{"compound": "O₃SiSr(0 1 0) surface", "space_group": "Pna2₁", "system": "11.3 Å thick", "method": "PBEsol", "ionization potential [eV]": 5.6}
{"compound": "GaKPo₂(1 0 1) surface", "space_group": "I4/mcm", "system": "11.0 Å thick", "method": "r2SCAN", "ionization potential [eV]": 4.7}